| Compound | Space group | Theory | Remark | Energy of mixing from RbAgO2 and KAgO2 in the Cmcm structure [meV/atom] |
|---|---|---|---|---|
| KRbAg2O4 (potassium rubidium silver oxide) | Amm2, No. 38 | hybrid DFT (HSE06) | doubtful: it includes the strain energy of another functional's geometry | 4.530 |